Q: What does optB88-vdW give for the (10-10) surface of AlInO3 (space group P63/mmc) (11.3 Å film)?
A: The electron affinity (EA) is 4.6 eV.